DFT results

Rb2PtAs2 (Cmcm) by hybrid DFT (HSE06) => calculated smallest valence-to-conduction band separation at the same k-point 1.19 eV
MoTl₃BrF₅ (Cm, no. 8) by r2SCAN+U => calculated Eg 3.03 eV
GaFeBi₂O₆ (R3, no. 146) by r2SCAN+U, with HSE06's ε∞ => highest longitudinal piezoelectric g constant 132.4 mV m/N, highest piezoelectric coupling k² for thickness-longitudinal vibration 38.9 %, k²_max (thickness-shear mode) 66.8 %, max. harvester FoM e31,f²/ε 73.3 GPa
V₃CrRbO₈ (Cm, no. 8), temperature: 300 by Boltzmann equation in the hybrid HSE06 (remark: without scattering by spins, k-mesh untested) => average lattice thermal conductivity at room temperature from the Boltzmann transport equation (HSE06) 7.76 W/(m·K), smallest principal value of the HSE06 BTE lattice thermal conductivity tensor at room temperature 4.29 W/(m·K), κL anisotropy (max/min) at room temperature from the HSE06 phonon BTE 3.22
Al₂SeO₆ (Pnnm, no. 58) by DFT (r2SCAN) => volumetric mass density 4.49 g/cm³, signed distance to the hull of all other phases (positive above) 38 meV per atom, E_coh per atom 5.05 eV per atom
Mg2GeO4 (Fd-3m), temperature: 300 by Boltzmann equation in r2SCAN => r2SCAN BTE lattice thermal conductivity at room temperature, averaged over x, y and z 34.37 W/(m·K), smallest principal value of the lattice thermal conductivity tensor at room temperature calculated with the r²SCAN functional 34.4 W/(m·K), highest-to-lowest directional ratio of lattice thermal conductivity κl at room temperature obtained by solving the BTE with r2SCAN force constants 1.00, mean fractional phonon linewidth at room temperature from r²SCAN Boltzmann transport calculations 0.76 %, r2SCAN BTE coherent share of κ_lat at room temperature 1.98 %
AgCdAlTeSe2 (C2221) by Meep, on r2SCAN with the gap of HSE06 => wire-grid extinction ratio (ER) at λ = 248 nm 46.2 dB, wire grid polarizer transmission (248 nm) 40 %
MoWTe₂S₂ (Pmma, no. 51) by r2SCAN+rVV10 => net magnetization 0.00 μB/atom
KWO3 (Pm-3m), spin-orbit: if heavy by the Boltzmann equation for a metal (r2SCAN, scaled by Ziman's formula, with PBEsol's spin-orbit correction) => Ziman resistivity ρe-ph at T = 77 K (r²SCAN plus SOC correction, if any) 0.40 uOhm cm
CuCaO₂ (Cmmm, no. 65) by r2SCAN+U with independent particles and r2SCAN+U's gap, at long wavelengths => zero-frequency birefringence at the independent-particle level 0.586, long-wavelength refractive index (IPA) 2.41
In₂TlKTe₄ (I422, no. 97), temperature: 600, bands: hse06, carriers: electrons, doping: 19 by strained cells' levels (r2SCAN, without spin-orbit coupling) => deformation potential constant E1 for electrons 1.4 eV
CuBS₂ (I-42d, no. 122) by DFT (r2SCAN) => volumetric mass density 4.09 g/cm³, signed distance to the hull of all other phases (positive above) -16 meV per atom, E_coh per atom 4.44 eV per atom
Ta₂Sr₃O₈ (I4₁/a, no. 88), temperature: 300 by Boltzmann equation in r2SCAN => mean fractional phonon linewidth ⟨Γ/ω⟩ at room temperature from r²SCAN 3.1 %, r2SCAN BTE coherent share of κ_lat at room temperature 30.51 %
CdMgSb₄ (F222, no. 22), temperature: 300 by Boltzmann equation in PET-MAD, on a structure that the potential relaxed and DFT didn't => mean lattice thermal conductivity κL at room temperature (BTE, machine learning potential) 2.39 W/(m·K), lattice thermal conductivity along the most conductive direction at room temperature from the Boltzmann transport equation with a machine-learned potential 2.71 W/(m·K), κL along the lowest-κ direction at room temperature (MLIP, BTE) 2.04 W/(m·K), κph anisotropy ratio (max/min, 300 K, MLFF + BTE) 1.33, mean phonon thermal conductivity κph at room temperature for isotopically pure material (Boltzmann transport, machine-learned force field) 2.41 W/(m·K), mean relative phonon linewidth at room temperature (BTE, machine-learning potential) 1.49 %
Sr₈HO₇ (Fm-3m, no. 225) by r2SCAN+rVV10 => volume 17.1 Å³ per atom
BiLaO₂S (Cmcm, no. 63), (131)-oriented surface by DFT (r2SCAN) => γ_surf 0.70 J/m²